formula	symmetry	case	functional	result	experiment
CsGd2F7	Cmmm	-	r²SCAN	atomic volume 18.6 Å³/atom	-
Ge2LiNa3O6	No. 1	-	r²SCAN	calculated band gap 3.86 eV	-
Na2AlCrO4	P2/m	-	r2SCAN+U	magnetic moment per atom 0.00 μB/atom	-
Sr2BiFeO6	C2/m	-	r2SCAN+U	maximum local magnetic moment 3.95 μ_B; μ0M 0.00 T; min(E_non-FM) − EFM -87 meV per magnetic atom	-
AuO6Ra2Y	No. 225	-	TASK	calculated TASK band gap indirectness (E_dir − Eg) 0.00 eV	-
NiSiV	No. 62	without spin polarization	r²SCAN	modulus of rigidity 99 GPa; modulus of elasticity in tension 258 GPa	-
Cu3S8Tl	No. 148	-	r2SCAN+rVV10	D_calc 5.15 g/cm³; energy above the lowest-energy combination of other phases 39 meV per atom; cohesive energy (E_coh) 3.46 eV atom⁻¹; total density of states (TDOS) at EF 0.30 per eV per atom	-
AlB2GaO6	No. 148	-	PBE	D_calc 4.17 g/cm³; energy above the lowest-energy combination of other phases 18 meV per atom; cohesive energy (E_coh) 6.12 eV atom⁻¹	-
ClN7O25Zn4	No. 143	-	r2SCAN+rVV10	B0 16 GPa	-
Al2HgS4	No. 227	-	r2SCAN+rVV10	D_calc 4.67 g/cm³; energy above the lowest-energy combination of other phases -17 meV per atom; cohesive energy (E_coh) 3.92 eV atom⁻¹	density 4.68 g/cm³ (spinel, metastable high-pressure phase, X-ray density)
silver tungsten sulfide	No. 121	-	DD-r2SCANH with spin-orbit coupling	minimum direct energy gap less the fundamental gap with the dielectric-dependent hybrid DD-r²SCANH 0.35 eV	-
NaAlC	P4/nmm	-	r²SCAN	D_calc 2.60 g/cm³; energy above the lowest-energy combination of other phases 186 meV per atom; cohesive energy (E_coh) 4.04 eV atom⁻¹	-
KScBr4	P-1	-	r²SCAN	magnetic moment per atom 0.00 μB/atom	-
Br2Cl2O4Si3	No. 80	-	DD-r2SCANH with spin-orbit coupling	minimum direct energy gap less the fundamental gap with the dielectric-dependent hybrid DD-r²SCANH 0.04 eV	-
Al2Ge2Sr3	No. 71	-	r²SCAN	atomic volume 28.3 Å³/atom	-
BaS2O7	P2/c	-	r²SCAN	atomic volume 16.2 Å³/atom	-
Fe3Rh	No. 225	-	PBE	magnetic moment per atom 2.31 μB/atom	Fe0.75Rh0.25 (alloy): saturation moment per atom 2.39 μB (0 K)
NTlY3	No. 221	-	PBE	atomic volume 22.4 Å³/atom	-
Ga2ZnZr5	No. 140	-	r²SCAN	D_calc 6.87 g/cm³; energy above the lowest-energy combination of other phases 12 meV per atom; cohesive energy (E_coh) 4.92 eV atom⁻¹; total density of states (TDOS) at EF 0.51 per eV per atom	-
AsScYb	No. 189	-	r²SCAN	maximum local magnetic moment 0.62 μ_B; μ0M 0.31 T; unsigned degree of spin polarisation at EF 26 %; min(E_non-FM) − EFM 79 meV per magnetic atom	-
BaGaGeH	P3m1	-	HSE06	calculated minimum direct band gap 0.86 eV	-
Cs3Mg2ZnBi3	Cmme	-	r2SCAN+rVV10	B0 20 GPa	-
Hf4CoBi2	I4/mcm	-	r²SCAN	E_f -0.32 eV atom⁻¹	-
Mn(IO3)2	P21	-	r2SCAN+U+V	average linear-response Hubbard U (r2SCAN) 6.93 eV; r2SCAN linear-response inter-site V averaged over the ligands 1.20 eV	-